{"compound": "CaMnF6", "space_group": "R-3", "experimental value": "density 3.07 g/cm³ (LiSbF6 type, powder, X-ray density)", "method": "HSE06", "volumetric mass density [g cm⁻³]": 2.769, "average nearest-neighbor distance [Å]": 1.857, "minimum distance from F to its nearest neighbors [Å]": 1.799, "maximum distance from F to its first-shell neighbors [Å]": 1.799}